First-principles data

* monoclinic intermetallic Nb₄CoPt₃Al₄ (space group Pm): r²SCAN average distance from the Al site to its 9 nearest neighbors 2.619 Å